[HSE06 ΔSCF on r²SCAN geometries] zinc-blende GaP [F-43m], Cd on Ga's site next to Te on P's site, charge 0, atom: Te with 3 Ga at 2.60 Å and 1 Cd at 2.78 Å, part of the defect (remark: such values missed their lab check, which had only other elements; one k-point can split like atoms by about 0.3 eV): ΔEB(Te 3d) relative to Te_P (q = +1) = -0.58 eV